formula; case; theory; remark; result
ZnO (P63mc) with Mn on 2.78% of the Zn sites (1.2×10²¹ cm⁻³); periodic array of neutral dopants, at the undoped r2SCAN lattice, no spin-orbit coupling; TASK on r2SCAN geometries; not checked against measurements; "conduction band velocity renormalization v/v_undoped at the nominal Fermi level for one electron per dopant (corrected for Brillouin-zone folding) 1; spectral weight of the unfolded conduction band at the level corresponding to one electron per dopant 99 %; Mn character of the conduction band at the Fermi level corresponding to one electron per dopant 0.9 %; host CB weight on the substitution site before doping (at EF for one electron per dopant) 1.2 %"
Tl-doped 4H-SiC (P6₃mc, 1.3×10²¹ cm⁻³, 2.78% of C sites substituted); periodic array of neutral dopants, site beside 4 Si (hexagonal), at the undoped r2SCAN lattice, site symmetry 3m, no spin-orbit coupling; LAK on r2SCAN geometries; "not checked against measurements; another form is close in energy, and other methods may prefer it"; "band velocity ratio to the undoped crystal, valence band, unfolded from the dopant superlattice, at the one-hole-per-dopant level 0.91; spectral weight remaining in the unfolded VB where the Fermi level would lie for one hole per dopant 77 %; atom-projected Tl fraction of the valence band at EF for a hole density equal to the dopant density 0.4 %; pre-doping valence-band weight on the substituted host atom at the energy reached by one hole per dopant 2.1 %"
In2O3 (Ia-3) with S on 1.04% of the O sites (4.8×10²⁰ cm⁻³); periodic array of neutral dopants, at the undoped r2SCAN lattice, no spin-orbit coupling; r²SCAN; not checked against measurements; "conduction band velocity renormalization v/v_undoped at the nominal Fermi level for one electron per dopant (corrected for Brillouin-zone folding) 1; spectral weight of the unfolded conduction band at the level corresponding to one electron per dopant 99 %; S character of the conduction band at the Fermi level corresponding to one electron per dopant 0.6 %; host CB weight on the substitution site before doping (at EF for one electron per dopant) 0.4 %"
InAlP2 (P-4m2) with Zn on 12.5% of the In sites (1.4×10²¹ cm⁻³); ordered alloy, periodic array of neutral dopants, at the undoped r2SCAN lattice, no spin-orbit coupling; LAK on r2SCAN geometries; not checked against measurements; "folding-corrected band slope dE/dk at the Fermi surface relative to the undoped band's 1; retained spectral weight (unfolded band, Fermi surface) 87 %; Zn character of the band at the Fermi surface 5.7 %; band weight on replaced host atom (undoped, at FS) 2.2 %"
0.463 at.% N-substituted Si (Fd-3m, impurity density 2.3×10²⁰ cm⁻³); periodic array of neutral dopants, at the undoped r2SCAN lattice, site symmetry 3m, no spin-orbit coupling; r²SCAN; "not checked against measurements; another form is close in energy, and other methods may prefer it"; "conduction band velocity renormalization v/v_undoped at the nominal Fermi level for one electron per dopant (corrected for Brillouin-zone folding) 0.99; spectral weight of the unfolded conduction band at the level corresponding to one electron per dopant 86 %; N character of the conduction band at the Fermi level corresponding to one electron per dopant 0.4 %; host CB weight on the substitution site before doping (at EF for one electron per dopant) 0.5 %"
P-4m2 phase of GaAlAs₂ with beryllium substituted for 6.25% of its aluminum atoms (6.8×10²⁰ dopants per cm³); ordered alloy, periodic array of neutral dopants, at the undoped r2SCAN lattice, no spin-orbit coupling; HSE06 on r2SCAN geometries; not checked against measurements; "folding-corrected band slope dE/dk at the Fermi surface relative to the undoped band's 1; retained spectral weight (unfolded band, Fermi surface) 98 %; Be character of the band at the Fermi surface 0.9 %; band weight on replaced host atom (undoped, at FS) 0.5 %"
InGaZnO4 (R3m) with Lu on 6.25% of the In sites (7.7×10²⁰ cm⁻³); crystal with Ga and Zn in separate layers, periodic array of neutral dopants, at the undoped r2SCAN lattice, no spin-orbit coupling; LAK on r2SCAN geometries; not checked against measurements; "conduction band velocity renormalization v/v_undoped at the nominal Fermi level for one electron per dopant (corrected for Brillouin-zone folding) 1; spectral weight of the unfolded conduction band at the level corresponding to one electron per dopant 98 %; Lu character of the conduction band at the Fermi level corresponding to one electron per dopant 0.5 %; host CB weight on the substitution site before doping (at EF for one electron per dopant) 1.8 %"
MgZnO2 (Pmc21) with Nb on 6.25% of the Mg sites (1.3×10²¹ cm⁻³); ordered alloy, periodic array of neutral dopants, at the undoped r2SCAN lattice, no spin-orbit coupling; TASK on r2SCAN geometries; not checked against measurements; "folding-corrected band slope dE/dk at the Fermi surface relative to the undoped band's 0.98; retained spectral weight (unfolded band, Fermi surface) 94 %; Nb character of the band at the Fermi surface 3.8 %; band weight on replaced host atom (undoped, at FS) 0.5 %"
P-site-doped BP (F-43m) with 6.7×10²⁰ Te atoms per cm³ (1.56% of that sublattice); periodic array of neutral dopants, at the undoped r2SCAN lattice, no spin-orbit coupling; HSE06 on r2SCAN geometries; not checked against measurements; "folding-corrected band slope dE/dk at the Fermi surface relative to the undoped band's 1; retained spectral weight (unfolded band, Fermi surface) 98 %; Te character of the band at the Fermi surface 3.5 %; band weight on replaced host atom (undoped, at FS) 1.0 %"
2H-phase WS₂ (P63/mmc) with 4.17% Mo-for-W substitution (dopant concentration 7.7×10²⁰ cm⁻³); bulk layered crystal, periodic array of neutral dopants, at the undoped r2SCAN+rVV10 lattice, no spin-orbit coupling; HSE06 on r2SCAN+rVV10 geometries; not checked against measurements; "conduction band velocity renormalization v/v_undoped at the nominal Fermi level for one electron per dopant (corrected for Brillouin-zone folding) 0.98; spectral weight of the unfolded conduction band at the level corresponding to one electron per dopant 96 %; Mo character of the conduction band at the Fermi level corresponding to one electron per dopant 3.7 %; host CB weight on the substitution site before doping (at EF for one electron per dopant) 3.1 %"
4H-SiC (P63mc) with Mg on 2.78% of the C sites (1.3×10²¹ cm⁻³); periodic array of neutral dopants, site beside 4 Si (quasi-cubic), at the undoped r2SCAN lattice, site symmetry 1, no spin-orbit coupling; HSE06 on r2SCAN geometries; "not checked against measurements; another form is close in energy, and other methods may prefer it"; "band velocity ratio to the undoped crystal, valence band, unfolded from the dopant superlattice, at the one-hole-per-dopant level 0.93; spectral weight remaining in the unfolded VB where the Fermi level would lie for one hole per dopant 84 %; atom-projected Mg fraction of the valence band at EF for a hole density equal to the dopant density 0.2 %; pre-doping valence-band weight on the substituted host atom at the energy reached by one hole per dopant 1.9 %"
silicon-doped GaAlAs₂ (P-4m2) with [Si_Ga] = 1.4×10²¹ cm⁻³ (12.5% of that sublattice); ordered alloy, periodic array of neutral dopants, at the undoped r2SCAN lattice, no spin-orbit coupling; TASK on r2SCAN geometries; not checked against measurements; "folding-corrected band slope dE/dk at the Fermi surface relative to the undoped band's 1; retained spectral weight (unfolded band, Fermi surface) 88 %; Si character of the band at the Fermi surface 11 %; band weight on replaced host atom (undoped, at FS) 6.4 %"